Computed values

crystal  case  theory  remark  quadrupole coupling C_Q of ¹¹⁵In [MHz]
amorphous InGaZnO4 (cooled at 270 K/ps)  In atom (bonded to 5 O; 1.83 Å from the defect) at an O vacancy (charge +2; the missing O was bonded to 3 In and 1 Zn; nearest metals In at 1.8 Å, Zn at 2.2 Å, In at 2.4 Å, In at 2.6 Å and Zn at 3.3 Å)  HSE06 on r2SCAN geometries  such values missed their lab check, which had only other elements; a learned potential made the glass; includes a lasting rearrangement of the glass  229